Task: estimate the rev-vdW-DF2 result for the reaction CH2CNC* → CH2C* + CN* on Ni(111).
Answer: TS N···C distance (bond cleavage) 1.84 Å, transition-state imaginary-mode wavenumber with immobile slab atoms, sign dropped 412 cm⁻¹, net charge on the adsorbate at the saddle point (Bader partitioning) -0.85 e and zero-point energy contribution to the forward activation barrier -0.05 eV